Computed values

With LAK ΔSCF on r2SCAN geometries, we obtain for an O atom (neighbours Zn at 1.89 Å (which has 4 O), Ga at 1.95 Å (5 O), In at 2.14 Å (5 O); 2.35 Å from the defect) at interstitial H (charge -1; as H on metal; nearest metals Zn at 1.6 Å, In at 2.0 Å, Zn at 2.4 Å, Zn at 2.6 Å and Zn at 3.2 Å) in amorphous In-Ga-Zn oxide (In:Ga:Zn = 5:1:6) (remark: not checked against measurements; a learned potential made the glass; usually not the lowest form at this charge; includes a lasting rearrangement of the glass; without the cell's charged background, about 0.2 eV higher per unit of positive charge) an O 1s binding energy relative to the average for oxygen in the defect-free film of -0.68 eV. Calculations on a surface O atom (bonded to 2 H and La; donating an H bond to O; 0.1 Å above the adsorbate-free surface's top heavy atom) beside intact adsorbed acetylacetone (enol) on hydroxylated hexagonal La2O3(0001), with 10.0 OH per nm² (coverage 0.83 per nm²) with HSE06 ΔSCF on r2SCAN+rVV10 geometries (remark: its lab check passed, but had no case like this; one of several forms of this termination; the surface is metastable, as it has a lower form; the substrate's O line converged slowly; at best metastable, as a reacted form is lower; a bond of the surface opens; a little less sure, as it converged slowly) yield an O 1s binding energy shift relative to the substrate peak of 4.95 eV. Calculations on an O atom (bonded to 1 H at 0.96 Å, 1 Zn at 1.96 Å and 2 In at 2.20 to 2.36 Å; bonded to the added H; 3.1 Å into the amorphous InGaZnO4 from the interface) at an O vacancy with added H (charge +3; 2.1 Å into the amorphous InGaZnO4 from the interface) in a stack of amorphous Al2O3/amorphous InGaZnO4 heterostructure with r2SCAN ΔSCF on HSE06 geometries (remark: atoms' shifts narrowly missed their lab check; one small model of the interface; includes a wider rearrangement of the stack; an unsure alignment; atoms move off their sites; the passivant doesn't stay bonded at the defect) yield an O 1s core-electron binding energy shift (ΔCEBE), zeroed at the interior average of the amorphous InGaZnO4 film without the defect of 2.55 eV. Calculations on an O atom (in C5HF6O2; bonded to C, and to Hf of the surface) of reacted hexafluoroacetylacetone (enol) (split into C5HF6O2 (on Hf) and H (on O)) on aminated monoclinic HfO2(001), with 3.8 bridging NH2 and 3.8 bridging OH per nm² (coverage 0.95 per nm²) with r2SCAN ΔSCF on r2SCAN+rVV10 geometries (remark: not checked against measurements; the surface is metastable, as it has a lower form; other products may be lower) yield a core-level O 1s binding-energy shift relative to O bonded to C in gaseous Hhfac of -2.51 eV, an initial-state part of the O 1s shift (relative to O bonded to C in gaseous Hhfac) of -1.19 eV and a screening (final-state) part of the O 1s binding-energy shift vs. O bonded to C in gas-phase hexafluoroacetylacetone of -1.32 eV. Calculations on an O atom (bonded to 1 N at 1.39 Å and 2 Ga at 1.92 to 2.02 Å; bonded to the added N; 1.9 Å into the amorphous In3GaZn2O8 from the interface) at an O vacancy with added NH (charge +6; 0.6 Å into the amorphous In3GaZn2O8 from the interface) in a stack of amorphous Al2O3 on amorphous In3GaZn2O8 with r2SCAN ΔSCF on HSE06 geometries (remark: atoms' shifts narrowly missed their lab check; one small model of the interface; includes a wider rearrangement of the stack; an unsure alignment; atoms move off their sites; the passivant doesn't stay bonded at the defect) yield an O 1s core-electron binding energy shift (ΔCEBE), zeroed at the interior average of the amorphous In3GaZn2O8 film without the defect of 4.29 eV. Calculations on an O atom (bonded to 3 Al at 1.74 to 2.01 Å; 4.7 Å from the defect's centre; 2.5 Å into the amorphous Al2O3 from the interface) at an O vacancy (charge 0; 0.1 Å into the amorphous Al2O3 from the interface) in a stack of amorphous HfO2/amorphous Al2O3 heterostructure with r2SCAN ΔSCF on HSE06 geometries (remark: atoms' shifts narrowly missed their lab check; one small model of the interface; a lower structure may be missing) yield an O 1s core-electron binding energy shift (ΔCEBE), zeroed at the interior average of the amorphous Al2O3 film without the defect of -0.51 eV. Calculations on an O atom (bonded to 3 Zr at 1.97 to 2.60 Å; 1.5 Å from the defect's centre; 2.1 Å into the amorphous ZrO2 from the interface) at an O vacancy (charge 0; 2.8 Å into the amorphous ZrO2 from the interface) in a stack of amorphous ZrO2/amorphous SiO2 heterostructure with r2SCAN ΔSCF on HSE06 geometries (remark: atoms' shifts narrowly missed their lab check; one small model of the interface; includes a wider rearrangement of the stack; atoms move off their sites) yield an O 1s core-level shift relative to the same atom in the defect-free structure of -0.52 eV. With PBEsol ΔSCF on r2SCAN geometries, we obtain for an O atom (bonded to 3 Hf at 2.10 to 2.45 Å and 1 La at 2.29 Å; bonded to the added La; 3.2 Å into the monoclinic HfO2(010) from the electrode's outer plane) at La on Ti's site (1.0 Å outside the electrode's outer plane) in a stack of TiN(001)/HfO2(010)/TiN(001) heterostructure with HfO2 in the monoclinic phase (remark: atoms' shifts narrowly missed their lab check; one small model of the interface; the stack has a lower, rebuilt form; includes a wider rearrangement of the stack) an O 1s core-level shift relative to the same atom in the defect-free structure of 0.46 eV, an O 1s chemical shift due to initial-state effects, relative to the same atom in the defect-free system of 0.28 eV and a final-state contribution to the O 1s core-level shift relative to the same atom without the defect of 0.18 eV. With PBEsol ΔSCF on r2SCAN+rVV10 geometries, we obtain for an O atom (in C5H13O2Si; bonded to C and Si, and to 2 Mo of the surface) of reacted Si(nPr)(OMe)3 (split into C5H13O2Si (on Mo) and CH3O (on Mo)) on bare Mo(110) (coverage 0.65 per nm²) (remark: not checked against measurements; other products may be lower) a core-level O 1s binding-energy shift (relative to O bonded to C and Si in gaseous Si(nPr)(OMe)3, after adding the adsorbate-free surface's work function) of -0.21 eV. With r2SCAN ΔSCF on r2SCAN+rVV10 geometries, we obtain for an O atom (bonded to O, and to As of the surface) of intact adsorbed O2 on bare GaAs (110) substrate (coverage 0.74 per nm²) (remark: not checked against measurements; a bond of the surface opens; less sure, as electrons probably drifted into a level that the hole pulls down) an O 1s binding energy shift relative to O bonded to 2 H in gas-phase H2O of -3.21 eV and an O 1s final-state shift (screening part only) vs. O bonded to 2 H in H2O(g) of -5.23 eV. Calculations on an O atom (bonded to O and 2 Ti of the surface) of adsorbed atomic O on bare (101) surface of anatase TiO2 (coverage 0.86 per nm²) with PBEsol ΔSCF on r2SCAN+rVV10 geometries (remark: not checked against measurements) yield an O 1s binding energy shift relative to O bonded to 2 H in gas-phase H2O of -1.70 eV. With LAK ΔSCF on r2SCAN geometries, we obtain for an O atom (neighbours Ga at 1.84 Å (which has 4 O), Ga at 1.90 Å (5 O), Ga at 2.01 Å (5 O)) in non-crystalline Ga2O3 (defect-free, quenched sample 7) (remark: not checked against measurements; a learned potential made the glass) an O 1s binding energy relative to the average for oxygen in the defect-free film of -0.75 eV. Calculations on an O atom (bonded to 1 Ga at 1.84 Å and 3 Zn at 2.01 to 2.13 Å; 3.0 Å from the defect's centre; 4.0 Å into the amorphous InGaZn4O7 from the interface) at an O vacancy with added 2 F (charge 0; 1.3 Å into the amorphous InGaZn4O7 from the interface) in a stack of amorphous HfO2/amorphous InGaZn4O7 heterostructure with HSE06 ΔSCF (remark: atoms' shifts narrowly missed their lab check; one small model of the interface) yield an O 1s core-electron binding energy shift (ΔCEBE), zeroed at the interior average of the amorphous InGaZn4O7 film without the defect of -0.12 eV. Calculations on an O atom (neighbours Ga at 1.81 Å (which has 4 O), Zn at 1.91 Å (4 O), Zn at 1.93 Å (4 O); 3.2 Å from the defect) at an O vacancy holding one H (charge +1; as H on metal; the missing O was bonded to 2 Ga and 1 Zn; nearest metals Ga at 1.8 Å, Ga at 1.9 Å, Zn at 2.6 Å, Zn at 2.9 Å and Ga at 3.3 Å) in a-Ga-Zn-O (cation ratio Ga:Zn = 1:1) with HSE06 ΔSCF on r2SCAN geometries (remark: not checked against measurements; a learned potential made the glass; without the cell's charged background, about 0.2 eV higher per unit of positive charge) yield an O 1s binding energy relative to the average for oxygen in the defect-free film of -0.36 eV. Calculations on an O atom (bonded to 3 Ga at 1.96 to 2.02 Å and 1 In at 2.24 Å; 3.0 Å from the defect's centre; 6.3 Å into the amorphous InGa3Zn2O8 from the other interface) at interstitial O (charge -2; 6.5 Å into the amorphous InGa3Zn2O8 from the interface) in a stack of amorphous Al2O3/amorphous InGa3Zn2O8 heterostructure with r2SCAN ΔSCF on HSE06 geometries (remark: atoms' shifts narrowly missed their lab check; one small model of the interface; includes a wider rearrangement of the stack; atoms move off their sites) yield an O 1s core-electron binding energy shift (ΔCEBE), zeroed at the interior average of the amorphous InGa3Zn2O8 film without the defect of -1.07 eV. Calculations on an O atom (bonded to C, and to Ti of the surface) of intact adsorbed HCHO on bare TiN (100) substrate (coverage 0.86 per nm²) with RPBE ΔSCF on r2SCAN+rVV10 geometries (remark: not checked against measurements) yield a BE(O 1s) + Φ(adsorbate-free surface) − BE(O 1s, O bonded to C in HCHO gas) of -6.32 eV. With HSE06 ΔSCF on r2SCAN geometries, we obtain for an O atom (neighbours Zn at 1.97 Å (which has 4 O), In at 2.12 Å (6 O), In at 2.21 Å (6 O), In at 2.29 Å (3 O); 3.16 Å from the defect) at an O vacancy (charge 0; the missing O was bonded to 3 In; nearest metals In at 1.6 Å, In at 1.9 Å, In at 2.1 Å, In at 3.6 Å and In at 3.6 Å) in a-In-Zn-O (cation ratio In:Zn = 5:1) (remark: not checked against measurements; a learned potential made the glass) an O 1s binding energy relative to the average for oxygen in the defect-free film of 0.58 eV. With r2SCAN ΔSCF, we obtain for zirconium on the scandium site next to zirconium on the scandium site (Zr_Sc–Zr_Sc) in cubic scandium oxide (charge -2, on the Sc site with 6 O at 2.08 to 2.16 Å, atom: O with 2 Sc at 2.01 to 2.15 Å and 2 Zr at 2.04 to 2.14 Å, 2.0 Å from the defect) (remark: such values missed their lab check) a ΔEB(O 1s) relative to the perfect crystal of -0.13 eV, an initial-state component of the oxygen 1s XPS chemical shift, referenced to the defect-free host of -0.01 eV and a core-hole screening component of the oxygen 1s XPS chemical shift vs. the defect-free crystal of -0.12 eV. Calculations on aluminum on the yttrium site next to an oxygen vacancy (Al_Y–V_O) in cubic yttrium oxide (charge 0, on the Y site with 6 O at 2.25 to 2.33 Å, atom: O with 1 Al at 1.84 Å and 3 Y at 2.31 to 2.42 Å, 1.8 Å from the defect) with r2SCAN ΔSCF (remark: such values missed their lab check) yield a ΔEB(O 1s) relative to the perfect crystal of 0.17 eV, an initial-state component of the oxygen 1s XPS chemical shift, referenced to the defect-free host of 0.17 eV and a core-hole screening component of the oxygen 1s XPS chemical shift vs. the defect-free crystal of 0.00 eV. Calculations on La on Zr's site next to Y on Hf's site in HfZrO4 (Pc) (polar orthorhombic phase, Hf and Zr in alternate (001) planes, charge 0, atom: O with 1 Hf at 2.06 Å, 1 Zr at 2.15 Å, 1 La at 2.27 Å and 1 Y at 2.29 Å, 2.3 Å from the defect) with PBEsol ΔSCF on r2SCAN geometries (remark: such values missed their lab check) yield an O 1s BE shift referenced to the same crystallographic site in the pristine host of -0.34 eV and a ΔEB(O 1s) relative to the perfect-crystal O site average of -0.11 eV. Calculations on carbon on the aluminum site next to yttrium on the aluminum site (C_Al–Y_Al) in α-alumina (R-3c, #167) (charge +1, atom: O with 1 C at 1.30 Å, 1 Al at 2.02 Å and 1 Y at 2.38 Å, 1.3 Å from the defect) with r2SCAN ΔSCF (remark: such values missed their lab check) yield a ΔEB(O 1s) relative to the perfect crystal of 2.93 eV, an initial-state component of the oxygen 1s XPS chemical shift, referenced to the defect-free host of 3.00 eV and a core-hole screening component of the oxygen 1s XPS chemical shift vs. the defect-free crystal of -0.07 eV. Calculations on the O atom (of those within 4 Å) whose 1s level changes most at an O vacancy holding one H (charge +1) in amorphous In-Ga-Zn-O (In:Ga:Zn = 2:1:3) with r2SCAN ΔSCF (remark: not checked against measurements; a learned potential made the glass; without the cell's charged background, about 0.2 eV higher per unit of positive charge; some sites include a lasting rearrangement of the glass) yield a mean O 1s binding energy of 21 sites minus that of all O atoms in the defect-free film of 0.10 eV, a shift in O 1s core-electron binding energy (ΔCEBE) from the O average of the film without defects, minimum of 21 sites of -0.75 eV and a XPS binding-energy shift of O 1s from the oxygen average in the defect-free film (highest value among 21 sites) of 0.72 eV. With PBEsol ΔSCF on r2SCAN+rVV10 geometries, we obtain for an O atom (bonded to H and C, and to Ir of the surface; donating an H bond to O) of intact adsorbed tBuOH on (2×2)-O_fcc/Ir(111) at θ_O = 0.25 (coverage 0.98 per nm²) (remark: not checked against measurements) a core-level O 1s binding-energy shift (relative to O bonded to H and C in gaseous tBuOH, after adding the adsorbate-free surface's work function) of -0.28 eV. Calculations on an O atom (bonded to 1 H at 0.99 Å, 1 Zn at 2.13 Å, 1 Hf at 2.20 Å and 1 In at 2.37 Å; bonded to the added H; 0.6 Å into the amorphous In3GaZn2O8 from the interface) at an O vacancy with added H (charge +3; 1.1 Å into the amorphous In3GaZn2O8 from the interface) in a stack of amorphous HfO2/amorphous In3GaZn2O8 heterostructure with HSE06 ΔSCF (remark: atoms' shifts narrowly missed their lab check; one small model of the interface; includes a wider rearrangement of the stack; atoms move off their sites; the passivant doesn't stay bonded at the defect) yield an O 1s core-level shift relative to the same atom in the defect-free structure of 1.84 eV. Calculations on an O atom (of a hydroxyl; neighbours Zn at 1.96 Å (which has 4 O), Zn at 2.01 Å (4 O), In at 2.28 Å (6 O); H at 0.981 Å; 0.98 Å from the defect) at interstitial H (charge +1; as a hydroxyl; nearest metals Zn at 2.5 Å, Zn at 2.5 Å, Ga at 2.5 Å, In at 2.7 Å and In at 3.2 Å) in amorphous In-Ga-Zn-O (In:Ga:Zn = 2:1:2) with r2SCAN ΔSCF (remark: a learned potential made the glass; without the cell's charged background, about 0.2 eV higher per unit of positive charge) yield an O 1s binding energy relative to the average for oxygen in the defect-free film of 1.89 eV. Calculations on an O atom (neighbours In at 2.05 Å (which has 5 O), In at 2.09 Å (6 O), In at 2.19 Å (6 O); 2.94 Å from the defect) at an O vacancy (charge 0; the missing O was bonded to 1 In, 2 Ga and 1 Zn; nearest metals Ga at 1.6 Å, Ga at 1.6 Å, In at 2.2 Å, Zn at 2.4 Å and In at 3.7 Å) in amorphous In-Ga-Zn-O (In:Ga:Zn = 2:1:1) with r2SCAN ΔSCF (remark: not checked against measurements; a learned potential made the glass) yield an O 1s binding energy relative to the average for oxygen in the defect-free film of -0.11 eV. Calculations on an O atom (bonded to 2 Si at 1.60 to 1.65 Å with an angle of 154°; 2.5 Å from the defect's centre; at the Si/SiO2 interface at the channel's upper face) at interstitial H (charge +1; 0.9 Å into the Si from the Si/SiO2 interface at the channel's upper face) in a stack of HfO2/SiO2/Si(001) with r2SCAN ΔSCF on HSE06 geometries (remark: atoms' shifts narrowly missed their lab check; one small model of the interface) yield an O 1s core-level shift relative to the same atom in the defect-free structure of 0.89 eV. Calculations on an O atom (bonded to 3 Si at 1.73 to 1.89 Å; 5.3 Å from the defect's centre; 2.9 Å into the amorphous SiO2 from the interface) at an O vacancy (charge +2; 3.4 Å into the amorphous SiO2 from the interface) in a stack of m-HfO2(001) on a-SiO2 with PBEsol ΔSCF on HSE06 geometries (remark: atoms' shifts narrowly missed their lab check; one small model of the interface; atoms move off their sites; includes this model's interface dipole) yield an O 1s BE shift vs. the mean BE inside defect-free m-HfO2 of 4.13 eV, an O 1s core-level shift in the initial-state approximation, referenced to the average over interior sites of defect-free m-HfO2 of 3.04 eV and a final-state component of the O 1s CLS vs. the mean line in the interior of pristine m-HfO2 of 1.09 eV. With LAK ΔSCF on r2SCAN geometries, we obtain for an O atom (neighbours Ga at 1.85 Å (which has 4 O), Ga at 1.94 Å (5 O), In at 2.20 Å (6 O)) in amorphous In-Ga-Zn-O (In:Ga:Zn = 1:2:1) (defect-free, quenched sample 6) (remark: not checked against measurements; a learned potential made the glass) an O 1s binding energy relative to the average for oxygen in the defect-free film of -0.26 eV. Calculations on an O atom (bonded to 3 Hf at 1.99 to 2.17 Å; 0.2 Å from the defect's centre; 6.2 Å into the amorphous HfO2 from the interface) at an O vacancy (charge +2; 6.4 Å into the amorphous HfO2 from the interface) in a stack of amorphous HfO2 on monolayer WSe2 with r2SCAN ΔSCF on HSE06+D3(BJ) geometries (remark: atoms' shifts narrowly missed their lab check; one small model of the interface; includes a wider rearrangement of the stack; an unsure alignment; atoms move off their sites; the defect has rebonded away from its first site) yield an O 1s core-level shift relative to the same atom in the defect-free structure of 0.39 eV. With HSE06 ΔSCF on r2SCAN geometries, we obtain for an O atom (neighbours Zn at 2.01 Å (which has 5 O), Zn at 2.07 Å (4 O), In at 2.11 Å (5 O), Zn at 2.13 Å (5 O)) in amorphous In-Ga-Zn oxide (In:Ga:Zn = 3:1:1) (defect-free, quenched sample 8) (remark: not checked against measurements; a learned potential made the glass) an O 1s binding energy relative to the average for oxygen in the defect-free film of -0.45 eV. Calculations on an O atom (bonded to Ru; one of 2 alike) of intact adsorbed RuO4 on H-terminated Si(110) (one H per top-layer Si atom) (coverage 0.80 per nm²) with r2SCAN ΔSCF on r2SCAN+rVV10 geometries (remark: not checked against measurements; at best metastable, as a reacted form is lower; a bond of the surface opens; less sure, as electrons probably drifted into a level that the hole pulls down) yield an O 1s BE shift (reference: O attached to Ru in RuO4 vapor) of -4.24 eV and a final-state effect on the O 1s core-electron binding energy shift from O bonded to Ru in gaseous RuO4 of -3.21 eV.